{"formula": "TaPt(101) slab", "sg": "P4/mmm", "case": "t_film = 13.8 Å", "observed": "bulk TaPt (phase not stated): band gap 0 eV (a metal, no gap)", "xc": "HSE", "calculated band gap [eV]": 0.00}